Simulation summary

4H-carborundum, Be dopant on a C site, 4H polytype, charge +3, spin 1/2, on the quasi-cubic site of C, about C1 symmetry, nucleus: Si with 3 C at 1.84 to 1.93 Å and 1 Be at 2.37 Å, 3.15 Å from the atom with the most spin / PBEsol on HSE06 geometries / net spin on the atom (in its Voronoi cell) 0.090 electrons